Computed values

Calculations on an O atom (bonded to 2 In, 1 Ga and 1 Zn at 1.88 to 2.28 Å) in low-density a-InGaZnO$_{4}$ (ρ = 4.75 g/cm³) (non-defective cell, melt-quench realization 7) with LAK on r2SCAN geometries (remark: such values missed their lab check; a learned potential made the glass) yield a C_Q(¹⁷O) of 2.44 MHz. With BEEF-vdW on rev-vdW-DF2 geometries, we obtain for an ordered monolayer of the thiol C2H6S (R-SH → RS* + H*, R = ethyl, H* on a surface anion) on pristine anatase TiO$_{2}$(101) (Γ = 5.17 molecules nm⁻², 2/cell) (remark: not checked against measurements; protons moved, so the layer isn't quite the equation's product) a ΔE$_{rxn}$ per molecule (vs uncoated surface + gas, negative if favourable) of -0.49 eV. Calculations on trisilylamine adsorbed on β-Si3N4(0001) with 6.0 NH2 and 6.0 NH per nm² (adsorbed without dissociation, 0.67/nm²) with r2SCAN+rVV10 yield a net Bader charge of the adsorbate of -0.03 e and a vacuum-level change caused by the adsorbate of 0.31 eV. Calculations on Si-terminated IrSi(011) slab (axes b < a < c) carrying adsorbed HCl with rev-vdW-DF2 (remark: this method missed its lab check) yield an adsorption energy E$_{ads}$ (negative = bound) of -0.34 eV. With rev-vdW-DF2//r2SCAN+rVV10, we obtain for the reaction H(g) → H(surface) on (10$\bar{1}$0)-oriented wurtzite ZnO with H adsorbed on its bare surface to an areal density of 8.9 nm⁻² (A = 1.34 nm² per surface cell) (remark: not checked against measurements) a coverage-averaged reaction energy, 0 → this coverage of -2.70 eV. Calculations on the etch step (*O)3SiH + HCl(g) → (*O)3SiCl + H2(g) (HCl replacing H) on (101) surface of α-cristobalite SiO$_{2}$ with a single-silanol density of 4.9 nm⁻² (1.63 nm² slab model) with HSE06-D3(BJ)//r2SCAN+rVV10 with a ωB97M-V cluster correction (remark: not checked against measurements) yield a ΔE$_{ads}$ prior to reaction (< 0 when bound) of -0.48 eV, an energy of reaction for infinitely separated reactants and products of -0.91 eV, a ΔE$_{rxn}$ from isolated reactants to adsorbed products (before desorption) of -0.99 eV and a desorption energy of the gas-phase product of 0.08 eV. Calculations on the gas-phase dissociative electron attachment e⁻ + Si(iBu)Cl3 → SiCl3 + iBu⁻ with ωB97M-V//ωB97X-D3(BJ) (remark: not checked against measurements) yield a 0 K thermochemical limit for the reaction of 3.90 eV. With DD-r2SCAN, we obtain for Fe on In's site in bixbyite In2O3 [Ia-3] (in its lowest form at each charge) (remark: the supercell may bias an open shell's anisotropy; not checked against measurements) a (dE_f/dε_∥)_min over orientations, (001) biaxial strain, tension positive, q = 0 of 72 meV/%, a (dE_f/dε_∥)_max over orientations, (001) biaxial strain, tension positive, q = 0 of 78 meV/%, a minimum ∂E$_{form}$/∂ε over orientations, uniaxial tension along [110] with lateral relaxation, charge state 0 of 16 meV/% and a strain sensitivity of the defect formation energy under [110] uniaxial tensile stress, signed maximum over orientations (q = 0) of 33 meV/%. With transition-state theory on r2SCAN+rVV10, we obtain for the reaction Si-Si + HF → Si-F + H-Si of one molecule with one Si-Si bond in silicon-rich a-SiN:H ([H] = 13 at.%, cell composition Si$_{52}$N$_{56}$H$_{16}$) (one typical bond, r = 2.33 Å, attacked Si with CN_N = 3 and CN_Si = 1, leaving Si with CN_N = 2 and CN_Si = 2, leaving-atom angles to the bond 102°/111°/134°) (remark: not checked against measurements; the glass is a bond-switching model; other bonds change too; no tunnelling or back reaction) a log10 prefactor (s⁻¹, incl. ZPE term, 25 °C) of 14.0, a base-10 logarithm of the unimolecular rate constant in s⁻¹ for reaction of the pre-reactive complex at 400 °C of 0.1, a log10 of the number of reactions per bond per second at 400 °C when equilibrated with the gas at 1 bar of -3.6, a log10 prefactor (s⁻¹, incl. ZPE term, 400 °C) of 13.2, a base-10 logarithm of the unimolecular rate constant in s⁻¹ for reaction of the pre-reactive complex at 900 °C of 5.4 and a log10 of the number of reactions per bond per second at 900 °C when equilibrated with the gas at 1 bar of 0.4. With r2SCAN, we obtain for the Si adatom on Mo/Si-terminated A15 Mo3Si(100) (unreconstructed surface, lowest-energy termination) (remark: this method missed its lab check on pure metals' adatoms) a barrier height for defect migration along the faster of two perpendicular surface axes of 0.58 eV, an activation energy of diffusion, formation plus migration (along the faster of two perpendicular surface axes, stoichiometric crystal at 300 °C) of 1.34 eV, a barrier height for defect migration along the slower of two perpendicular surface axes of 0.58 eV and an activation energy of diffusion, formation plus migration (along the slower of two perpendicular surface axes, stoichiometric crystal at 300 °C) of 1.34 eV. With CCSD(T)//ωB97X-D3(BJ), we obtain for gaseous IrOF4 (name: tetrafluorooxoiridium) (remark: not checked against measurements; a large triples correction) an IE_v of 11.66 eV. With optB88-vdW//r2SCAN+rVV10, we obtain for the reaction ZrCp(NMe2)3 → Zr(C5H5)(NMe2)2* + NMe2* (ZrCp(NMe2)3 = (cyclopentadienyl)tris(dimethylamido)zirconium) on amorphous HfO$_{2}$ film surface with an areal OH density of 6.7/nm² (slab cell with a surface area of 1.19 nm²) (remark: r2SCAN+rVV10 missed its lab check on barriers; a lower path may exist; one patch of a glass that a learned potential made; the saddle may be that of another motion) a transition-state energy referenced to the reactants at infinite separation of -0.34 eV. With HISS, we obtain for an O vacancy near the interface of HfO2/SiO2 on Si(110) (1.5 Å into the amorphous HfO2 from interface 2, the first interface of SiO2 with HfO2, at a site bonded to 3 Hf) (remark: one site in one model; shallow levels aren't counted; a lower structure may be missing) an equilibrium charge state at E$_{F}$ = E$_{VBM}$ of Si of 2 e and a stable charge q with the Fermi energy at the bottom of the Si conduction band of 0.00 e. Calculations on the gas-phase dissociative ionization e⁻ + SnF2Br2 → SnFBr2⁺ + F + 2 e⁻ with ωB97M-V//ωB97X-D3(BJ) (remark: not checked against measurements) yield a 0 K thermochemical limit for the reaction of 13.24 eV. Calculations on tricarbonyl(trimethylenemethane)ruthenium adsorbed on a full inhibitor layer of aniline (bound by aniline + OH* → C6H6N* + H2O; 2.3 per nm²) on hydroxylated m-ZrO$_{2}$($\bar{1}$11) with 4.5 × 10¹⁴ bridging OH/cm² (slab cell with a surface area of 1.33 nm²) with transition-state theory on rev-vdW-DF2//r2SCAN+rVV10 (remark: not checked against measurements; with estimated vibrations) yield an Arrhenius E$_{a}$ for molecular desorption at 250 °C of 0.68 eV, a log10[k$_{des}$,mol (s⁻¹)] at 150 °C of 9.3, a log10[k$_{des}$,mol (s⁻¹)] at 250 °C of 10.8 and a log10[k$_{des}$,mol (s⁻¹)] at 350 °C of 11.9. Calculations on a defect pair of a missing O atom and a missing O atom in hexagonal La$_{2}$O$_{3}$ (charge -3, spin 3/2, on the O site with 4 La at a mean 2.39 Å and the O site with 4 La at a mean 2.39 Å, about C2h symmetry, nucleus: O with 4 La at 2.34 to 2.44 Å, 4.65 Å from the atom with the most spin, mean of 4 alike) with HSE06 (remark: the ground state is unsure; the sign means little, as η is near 1) yield a nuclear quadrupole coupling constant of ¹⁷O of -0.55 MHz and a η$_{Q}$ of 1. With RPBE on r2SCAN geometries, we obtain for Ir on Ta's site in amorphous Ta50N32O18 (mean over sites) (remark: not checked against measurements; a learned potential made the glass; some hops differ from the host atom's; sites were chosen for an easy hop of the host's atom) a binding energy of the solute–V_Ta pair at neighbouring sites (positive = bound) of 0.48 eV. Calculations on the reaction Al(CH3CH(CH2)CH3)2(Cp)* → Al(CH3CH(CH2)CH3)2* + (Cp)* on Al/Sc-terminated Al3Sc(111) with harmonic transition-state theory on RPBE//rev-vdW-DF2 (remark: the reactant is unbound in this method, so this means little) yield a base-10 logarithm of the forward reaction rate constant in s⁻¹ at 200 °C of 12.7, a base-10 logarithm of the forward reaction rate constant in s⁻¹ at 300 °C of 12.7 and a base-10 logarithm of the forward reaction rate constant in s⁻¹ at 400 °C of 12.8. Calculations on gaseous Al(SiMe3)Cl2 (name: dichloro(trimethylsilyl)aluminium) with binary-encounter-Bethe (BEB) theory on Hartree-Fock orbitals with an ωB97M-V threshold (remark: not checked against measurements) yield a 10 eV total electron ionisation (EI) cross-section of 0.119 Å², a 12 eV total electron ionisation (EI) cross-section of 0.533 Å², a 15 eV total electron ionisation (EI) cross-section of 2.51 Å², a 20 eV total electron ionisation (EI) cross-section of 7.65 Å², a 30 eV total electron ionisation (EI) cross-section of 14.5 Å² and a 50 eV total electron ionisation (EI) cross-section of 19.8 Å². With PBEsol on HSE06 geometries, we obtain for a defect pair of a C dopant on an Al site and a H interstitial defect in α-Al$_{2}$O$_{3}$ [#167] (charge +1, spin 1/2, about C1 symmetry, nucleus: O with 1 C at 1.38 Å and 3 Al at 1.97 to 2.17 Å, 1.38 Å from the atom with the most spin) (remark: this charge is never the stable one) a ¹⁷O A$_{iso}$ of -11.3 MHz, an anisotropic part b of the ¹⁷O hyperfine interaction (A∥ = a$_{iso}$ + 2b) of -14.1 MHz, a nuclear quadrupole coupling constant of ¹⁷O of -8.51 MHz and a spin-up minus spin-down electron count in the atom's Voronoi cell of 0.077 electrons. Calculations on the gas-phase ligand-exchange reaction GaF$_{3}$ + SiH$_{2}$Cl$_{2}$ → GaClF$_{2}$ + SiH$_{2}$ClF with r2SCAN-D4//ωB97X-D3(BJ) (remark: not checked against measurements) yield an enthalpy change of the reaction at 298 K of -78.6 kJ mol⁻¹. Calculations on a Nb dopant on a Ti site in cubic SrTiO$_{3}$ [#221] (μ$_{i}$ = μ$_{i}$(pure element) for every species) with r2SCAN with HSE06 band edges (remark: not checked against measurements) yield a midgap formation energy of 0.00 eV and a stable charge state q at midgap E$_{F}$ of 1 e. Calculations on the reaction N-H* + PH2(tBu) → N-PH(tBu)* + H2 (PH2(tBu) = (tert-butyl)phosphine) on amorphous Si2N2O with 1.7 NH2, 3.4 OH and 3.4 NH per nm² (1.18 nm² cell) with rev-vdW-DF2//r2SCAN+rVV10 (remark: not checked against measurements; its edge-sharing tetrahedra may be unusually reactive; one patch of a glass that a learned potential made; the slab has a lower form) yield a reaction energy including product desorption, relative to the separated reactants of -0.09 eV. Calculations on an O atom (of a hydroxyl; neighbours Zn at 1.98 Å (which has 4 O), In at 2.17 Å (4 O), In at 2.21 Å (6 O); H at 1.012 Å; 1.01 Å from the defect) at interstitial H (charge -1; as a hydroxyl; nearest metals Zn at 2.4 Å, Ga at 2.5 Å, In at 2.7 Å, In at 2.7 Å and In at 2.7 Å) in In-Ga-Zn oxide (amorphous, 2:1:3 metal atomic ratio) with HSE06 on r2SCAN geometries (remark: such values missed their lab check; a learned potential made the glass; metals trap two of the electrons, and in HSE06 such forms are almost never as stable as charge +1; includes a lasting rearrangement of the glass) yield a C_Q(¹⁷O) of -3.19 MHz and an asymmetry parameter η of the electric field gradient tensor of 0.35. With LC-ωPBE-D3(BJ)/SMD//B3LYP-D4, we obtain for the aqueous cleavage of the Sn-O bond of Sn(OH)3-OSn(OH)2CH3 (a cluster model of a tin-oxo resist) by OH⁻ (explicit solvation by 3 extra waters, 1 molar etchant, hydrolytic mechanism) (remark: this method missed its lab check; the metal has fewer neighbors than in many solids, so may react far more easily than its film; the metal may hold too few waters; ωB97M-V's barriers on metals are below measured ones; forms with a further bridge, which can be much lower, were left out) a Gibbs energy of activation at 25 °C taken as the largest increase from the reactants or any preceding minimum of 26.3 kJ mol⁻¹ and a log10 of the per-bond transition state theory rate in s⁻¹ at 25 °C in 1 M etchant of 8.2. With TASK, we obtain for Au2InGa2 [P63/mmc] (remark: not checked against measurements) a Fermi surface area (both spin channels included) of 24.7 Å⁻², a mean Fermi velocity v$_{F}$ of 11.7 ×10⁵ m/s and a DOS at E$_{F}$ of 0.294 states/(eV atom). With HSE06+rVV10 on r2SCAN+rVV10 geometries, we obtain for single W atom on free-standing pristine h-BN monolayer (adsorption site, 72-atom periodic sheet) an E$_{HOMO}$ − E$_{vac}$ (atom side) of -4.38 eV and a lowest unoccupied molecular orbital (LUMO) energy with respect to the vacuum on the atom's side of the sheet of -2.28 eV. With r2SCAN+rVV10//PBE0-D3(BJ), we obtain for the gas-phase reaction Ti(N(CH3)2)3Cp → Ti(CH3NCH2)(N(CH3)2)Cp + HN(CH3)2 (remark: the same calculation in ωB97M-V missed its lab check on main-group barriers; the saddle lies below the separated products) a ΔH‡(298 K), single step of 108.9 kJ mol⁻¹. Calculations on the gas-phase dissociation NHMe → CH2=NH + H (parent molecule: methylaminyl radical) with B2GP-PLYP-D3(BJ)//ωB97X-D3(BJ) (remark: not checked against measurements) yield a bond dissociation energy at 0 K of 1.29 eV. Calculations on gaseous TaCl(OEt)⁻ (triplet, anion of: chloro(ethoxo)tantalum) with ωB97X-D3(BJ) (remark: a ground state's spin is unsure) yield a tantalum–chlorine distance of 2.380 angstrom, a tantalum–oxygen distance of 1.891 angstrom and a Cl-Ta-O bond angle of 179 °. Calculations on the reaction Ru(acac)3* → Ru(acac)2* + acac* on Ru(0001) (acac: acetylacetonate) with r2SCAN+rVV10//rev-vdW-DF2 (remark: this method puts whole depositions too far uphill; an adsorbed state has a lower form, perhaps behind a barrier) yield an energy of reaction with all species adsorbed separately of -2.05 eV. With r2SCAN, we obtain for F migration by the interstitial mechanism in CoSi [P213] (at the highest saddle for diffusion in three dimensions, F next to 2 Si and 2 Co) a lower F vibrational frequency ħω normal to the jump path in a rigid host lattice of 45 meV and a higher vibrational energy ħω of F perpendicular to the migration path (host atoms fixed) of 51 meV.